SiC (space group F-43m), N on Si's site at the Si core of the 30° Shockley partial, Burgers vector 1/6⟨112⟩, line along ⟨110⟩, glide plane (111), core structure: glide set, with its core atoms paired along the line, one defect per 12.3 Å of line; HSE06 on r²SCAN geometries (remark: the same calculation in r2SCAN missed its lab check in Si); segregation energy to the dislocation with EF at VBM + 0.77 eV, sign chosen so that positive means attraction: 2.89 eV; segregation energy to the dislocation with EF at VBM + 2.23 eV, sign chosen so that positive means attraction: 3.52 eV
silicon (Si) (space group Fd3̄m, cubic), substitutional Fe on the Si site at the 90° Shockley partial dislocation, Burgers vector 1/6⟨112⟩, line along ⟨110⟩, glide plane (111), core structure: glide set, with the single-period reconstruction, one defect per 15.4 Å of line; dielectric-dependent r²SCAN hybrid on r²SCAN geometries (remark: the same calculation in r2SCAN missed its lab check); defect–dislocation binding energy at midgap EF, q = 0 at the core and q = -1 in the bulk, positive for attraction: 1.25 eV
zinc(II) selenide (ZnSe) (space group F4̄3m, cubic), Zn-site Cu in the core of the 30° Zn-core Shockley partial, Burgers vector 1/6⟨112⟩, line along ⟨110⟩, glide plane (111), core structure: glide set, unreconstructed, one defect per 16.0 Å of line; r2SCAN (remark: this method missed its lab check in Si; includes the potential of a charged line, which depends on the cell); segregation energy to the dislocation with EF at VBM + 0.57 eV, sign chosen so that positive means attraction: 0.85 eV; segregation energy to the dislocation with EF at VBM + 1.56 eV, sign chosen so that positive means attraction: 0.85 eV
indium(III) phosphide (InP) (space group F4̄3m, cubic), substitutional Ga on the In site at the P-core 90° Shockley partial, Burgers vector 1/6⟨112⟩, line along ⟨110⟩, glide plane (111), core structure: glide set, with the double-period reconstruction, one defect per 16.7 Å of line; dielectric-dependent r²SCAN hybrid on r²SCAN geometries (remark: the same calculation in r2SCAN missed its lab check in Si); binding energy to the dislocation in charge state 0 (positive = attractive): 0.19 eV
boron arsenide (BAs) (space group F4̄3m, cubic), B-site Cd in the core of the 90° B-core Shockley partial, Burgers vector 1/6⟨112⟩, line along ⟨110⟩, glide plane (111), core structure: glide set, with the double-period reconstruction, one defect per 13.5 Å of line; r2SCAN (remark: this method missed its lab check in Si); binding energy to the dislocation in charge state +1 (positive = attractive): 2.15 eV; binding energy to the dislocation in charge state 0 (positive = attractive): 1.78 eV
zinc telluride (ZnTe) (space group F4̄3m, cubic), Te-site Cl in the core of the 30° Te-core Shockley partial, b = 1/6⟨112⟩, ξ ∥ ⟨110⟩, slip plane (111), lowest-energy core configuration found, one defect every 17.3 Å along the line; dielectric-dependent r²SCAN hybrid on r²SCAN geometries (remark: the same calculation in r2SCAN missed its lab check in Si; includes the potential of a charged line, which depends on the cell); binding energy to the dislocation in charge state +1 (positive = attractive): 1.38 eV
aluminum arsenide (AlAs) (space group F4̄3m, cubic), substitutional Be on the Al site at the As-core 30° Shockley partial, Burgers vector 1/6⟨112⟩, line along ⟨110⟩, glide plane (111), core structure: glide set, with its core atoms paired along the line, one defect per 16.1 Å of line; r2SCAN (remark: this method missed its lab check in Si; includes the potential of a charged line, which depends on the cell); segregation energy to the dislocation with EF at VBM + 0.69 eV, sign chosen so that positive means attraction: 0.31 eV; segregation energy to the dislocation with EF at VBM + 1.05 eV, sign chosen so that positive means attraction: 0.31 eV
GaAs (space group F-43m), interstitial Ni at the As core of the Frank partial of vacancy type, Burgers vector 1/3⟨111⟩, line along ⟨110⟩, fault plane (111), lowest core structure found, one defect per 16.0 Å of line; HSE06 on r²SCAN geometries (remark: the same calculation in r2SCAN missed its lab check in Si; the clean core has a lower form, which was corrected for; includes the potential of a charged line, which depends on the cell); segregation energy to the dislocation with EF at VBM + 0.26 eV, sign chosen so that positive means attraction: 1.45 eV; segregation energy to the dislocation with EF at VBM + 1.22 eV, sign chosen so that positive means attraction: 1.38 eV